First-principles data

Within HSE06, CsDyTe2 (R-3m, rhombohedral) (remark: 4f moments left out) is found to have a net spin moment of 0.00 μ_B/atom.
C2NScZr2 (Immm, orthorhombic) was studied in r²SCAN, where its net spin moment equals 0.00 μ_B/atom.
Within r2SCAN+rVV10, Ba2PdSi (R3m, rhombohedral) is found to have a net spin moment of 0.00 μ_B/atom.
Al2Cu2HgTe10Zn5 (C2, monoclinic) was studied in r2SCAN+rVV10, where its net spin moment equals 0.00 μ_B/atom.
N2O6Sr (Pa-3, cubic) was studied in PBEsol, where its net spin moment equals 0.00 μ_B/atom.
Within r²SCAN, Ga12O19Sr (P63mc, hexagonal) is found to have a net spin moment of 0.00 μ_B/atom.
Li2SSe2Si (Cmc21, orthorhombic) was studied in r²SCAN, where its net spin moment equals 0.00 μ_B/atom.
Within r²SCAN, NbO7Pr2Sc (Imma, orthorhombic) (remark: 4f moments left out) is found to have a net spin moment of 0.00 μ_B/atom.
CuPSe2 (Pbcn, orthorhombic) was studied in r2SCAN+rVV10, where its net spin moment equals 0.00 μ_B/atom.
MoN24Ta3W12 (Cm, monoclinic) was studied in r²SCAN, where its net spin moment equals 0.00 μ_B/atom.
CoMn2SiV4 (R-3m, rhombohedral) was studied in r²SCAN, where its net spin moment equals 0.10 μ_B/atom.
Within r²SCAN, HfO6Sr2Ti (P21/c, monoclinic) is found to have a net spin moment of 0.00 μ_B/atom.
CdTe3 (P-3m1) was studied in r2SCAN+rVV10, where its net spin moment equals 0.00 μ_B/atom.
Mg2Ti3O8 (P63mc) was studied in r²SCAN, where its net spin moment equals 0.00 μ_B/atom.
N3ScZn3 (P63/mmc, hexagonal) was studied in r²SCAN, where its net spin moment equals 0.00 μ_B/atom.
As4BaCsIr4 (P4/mmm, tetragonal) was studied in r²SCAN, where its net spin moment equals 0.00 μ_B/atom.